formula	symmetry	functional	remark	E_mix (ref. Mo3Al and W3Al, both Immm) [meV atom⁻¹]
Mo2WAl	Imm2	r2SCAN+rVV10	doubtful: it includes the strain energy of another functional's geometry	-4.888